{"compound": "Ba2Ca2Sb2O", "space_group": "I4/mmm, No. 139", "method": "the RPA on formation and cohesion (on r²SCAN's orbitals)", "RPA cohesive energy [eV per atom]": 3.95, "ΔE_f^RPA [eV per atom]": -1.86}